{"compound": "Nb1 O5 Ta1", "space_group": "No. 8", "system": "sheared by +3% between the [001] and [010] axes", "method": "MGGAC", "computed bandgap energy [eV]": 3.56}
{"compound": "Ge1 Hg2 P4 Sn1", "space_group": "No. 82", "method": "GW (G₀W₀@HSE06)", "computed bandgap energy [eV]": 0.64}
{"compound": "Al2 Mg1 Se4", "space_group": "No. 111", "system": "P-42m site ordering", "method": "B1WC", "computed bandgap energy [eV]": 3.01}
{"compound": "MgPd5Al4", "space_group": "P4/mmm", "system": "-3% biaxial strain in the (100) plane", "method": "r²SCAN", "computed bandgap energy [eV]": 0.00}